When a silicon vacancy defect paired with the oxygen interstitial in beta-Si3N4 (P6_3/m) (+3 charge state, S = 1/2, symmetry close to C1) is calculated with r²SCAN on HSE06 geometries, the net spin on all the N atoms is 0.89 electrons, the net spin on all the O atoms is 0.06 electrons and the net spin on all the Si atoms is 0.05 electrons.